Simulation summary

[optB88-vdW//rev-vdW-DF2] reaction Ru(cymene)(chd)* → Ru(cyclo[C(C(CH3)2)CHCHC(CH3)CHCH])(chd)* + H* on Ru(0001) precovered with 0.6 cymene per nm², 1.59 nm² cell, chd: 1,3-cyclohexadiene, cymene: p-cymene (remark: the same calculation in rev-vdW-DF2 missed its lab check on clean surfaces' barriers): transition-state energy relative to the adsorbed reactant = 0.34 eV, ΔETS relative to the clean surface (gas-phase reference for both) = 0.25 eV
[rev-vdW-DF2] the reaction BHF* → BF* + H* on Ir(211) (remark: this method missed its lab check; the saddle is mainly another motion than the bond's breaking): transition-state energy relative to the adsorbed reactant = 0.03 eV